[r2SCAN+rVV10] Fr2KBr3 [P-3m1, #164]: me* (DOS) = 0.35 m0, effective density of states in the conduction band at 300 K = 5.3e+18 per cm³, energy separation between the two lowest conduction bands = 1.26 eV, valence-band hole effective mass = 5.0 m0, m*_DOS,h = 12 m0, Nv at 300 K = 1e+21 per cm³